Crystal, Symmetry, Theory, Volume [Å³ per atom]
LaYTaNbO8, "C2, monoclinic", SevenNet-0 (machine-learned potential), 13.4